Simulation summary

Compound, Symmetry, System, Theory, Result
Ru3Si, P4/mmm, -, DFT (PBEsol), in-plane ρλ product 7.355 10⁻¹⁶ Ω m²; ρλ figure of merit for c-axis transport 9.957 10⁻¹⁶ Ω m²
Ti2CAs, R-3m, -, DFT-LDA, in-plane ρλ product 8.332 10⁻¹⁶ Ω m²
MoP, P-6m2, +1.5% biaxial strain in the (0001) plane, optB88-vdW, in-plane ρλ product 12.94 10⁻¹⁶ Ω m²; ρλ figure of merit for c-axis transport 9.294 10⁻¹⁶ Ω m²; strain energy 7.056 meV/atom; mean biaxial stress (tension positive) 5.202 GPa
Ti3Pt2Ga, P4/mmm, -, DFT (PBEsol), in-plane ρλ product 8.130 10⁻¹⁶ Ω m²; ρλ figure of merit for c-axis transport 10.16 10⁻¹⁶ Ω m²; Voigt-Reuss-Hill Poisson ratio ν_VRH 0.287; longitudinal acoustic velocity (polycrystalline average) 5.181 km/s; transverse wave speed c_T in a polycrystalline solid 2.830 km/s; Debye temperature derived from elastic moduli 380.8 K
TiLi2, P6/mmm, on the lattice of TiAg2, DFT (PBEsol), in-plane ρλ product 14.04 10⁻¹⁶ Ω m²; ρλ figure of merit for c-axis transport 7.584 10⁻¹⁶ Ω m²
Ba, Im-3m, "+3% biaxial strain in the (001) plane, other dimensions held", r²SCAN+D3(BJ)-ATM, in-plane ρλ product 26.81 10⁻¹⁶ Ω m²; ρλ figure of merit for c-axis transport 28.23 10⁻¹⁶ Ω m²; strain energy 6.221 meV/atom; mean biaxial stress (tension positive) 0.509 GPa
D022 Pd3In, -, -, DFT (PBEsol), in-plane ρλ product 12.79 10⁻¹⁶ Ω m²; ρλ figure of merit for c-axis transport 9.109 10⁻¹⁶ Ω m²
ZrTa2Nb3, P4/mmm, -, DFT (PBEsol), in-plane ρλ product 4.533 10⁻¹⁶ Ω m²; ρλ figure of merit for c-axis transport 8.215 10⁻¹⁶ Ω m²; Voigt-Reuss-Hill Poisson ratio ν_VRH 0.389; longitudinal acoustic velocity (polycrystalline average) 4.396 km/s; transverse wave speed c_T in a polycrystalline solid 1.873 km/s; Debye temperature derived from elastic moduli 239.3 K